r2SCAN ΔSCF on r2SCAN+rVV10 geometries predicts that a surface Hf atom (bonded to 6 O, and to C of the adsorbate; 1.6 Å below the adsorbate-free surface's top heavy atom) beside the adsorbed product of the step Ni(CO)4 → Ni(CO)3* + CO on hydroxylated monoclinic HfO2(-111), with 2.3 terminal OH and 2.3 bridging OH per nm² (coverage 0.76 per nm²) (remark: its lab check passed, but had no case like this; its calibration, in a metal, may not carry over; the product may have lower forms; less sure, as electrons probably drifted into a level that the hole pulls down; less sure for a transition metal in a compound) has a binding energy E_b of the hafnium 4f7/2 level with respect to the vacuum level of the surface without adsorbates (calibrated to one measured line) of 21.47 eV.

PBEsol ΔSCF on r2SCAN+rVV10 geometries predicts that a Hf atom (bonded to 3 N and 5 C) of intact adsorbed HfCp(NMe2)3 on bare NiSi(010), in the setting Pnma, whose b is the shortest axis (coverage 0.44 per nm²) (remark: its lab check passed, but had no case like this; the thin slab distorts; the surface is metastable, as it has a lower form; its calibration, in a metal, may not carry over; less sure for a transition metal in a compound) has a Hf 4f7/2 core-level binding energy (CLBE, Fermi-level reference, aligned to one measured peak) of 15.89 eV.

PBEsol ΔSCF on r2SCAN+rVV10 geometries gives a Hf atom (bonded to 4 Cl, and to 2 O of the surface) of intact adsorbed HfCl4 on clean α-Al2O3(1-102) (coverage = 0.82/nm2) (remark: its lab check passed, but had no case like this; its calibration, in a metal, may not carry over; less sure for a transition metal in a compound) a binding energy E_b of the hafnium 4f7/2 level with respect to the vacuum level of the surface without adsorbates (calibrated to one measured line) of 21.97 eV.

r2SCAN ΔSCF on r2SCAN+rVV10 geometries gives a Hf atom (bonded to 4 N) of intact adsorbed Hf(NEtMe)4 on bare Mo(110) (coverage 0.65 per nm²) (remark: its lab check passed, but had no case like this; its calibration, in a metal, may not carry over; less sure for a transition metal in a compound) a Hf 4f7/2 core-level binding energy (CLBE, Fermi-level reference, aligned to one measured peak) of 15.33 eV.

HSE06 ΔSCF on r2SCAN+rVV10 geometries gives a Hf atom (in Cl2Hf; bonded to 2 Cl, and to 2 O of the surface) of the adsorbed product of the step O-HfCl3* + H → O-HfCl2* + HCl (earlier: HfCl4 binds at O-H and loses Cl as HCl) on (101)-oriented α-cristobalite SiO2 with a single-silanol surface concentration of 4.9 × 10¹⁴ cm⁻² (coverage = 0.61/nm2) (remark: its lab check passed, but had no case like this; its calibration, in a metal, may not carry over; the product may have lower forms; about the mean of a spin-split line; less sure for a transition metal in a compound) a binding energy E_b of the hafnium 4f7/2 level with respect to the vacuum level of the surface without adsorbates (calibrated to one measured line) of 22.15 eV.

HSE06 ΔSCF on r2SCAN+rVV10 geometries predicts that a Hf atom (bonded to 4 N, and to 3 N of the surface) of intact adsorbed Hf(NEtMe)4 on clean (0001) surface of β-Si3N4 (coverage = 0.67/nm2) (remark: its lab check passed, but had no case like this; the surface is metastable, as it has a lower form; partly dissociated, with a bond stretched by over 18%; its calibration, in a metal, may not carry over; less sure, as electrons probably drifted into a level that the hole pulls down; less sure for a transition metal in a compound) has a binding energy E_b of the hafnium 4f7/2 level with respect to the vacuum level of the surface without adsorbates (calibrated to one measured line) of 22.15 eV.

PBEsol ΔSCF on r2SCAN+rVV10 geometries gives a Hf atom (bonded to 4 O, and to 2 O of the surface) of intact adsorbed Hf(OMe)4 on hydroxylated monoclinic ZrO2 (-111) facet with 4.5 μ-OH groups per nm² (coverage = 0.75/nm2) (remark: its lab check passed, but had no case like this; its calibration, in a metal, may not carry over; a bond of the surface opens; less sure for a transition metal in a compound) a binding energy E_b of the hafnium 4f7/2 level with respect to the vacuum level of the surface without adsorbates (calibrated to one measured line) of 20.58 eV.